NbCoPd (Imm2) | vdW-DF-C09 (remark: doubtful: it includes the strain energy of another functional's geometry) | mixing energy relative to NbPd2 and NbCo2 in the Immm structure 58.88 meV atom⁻¹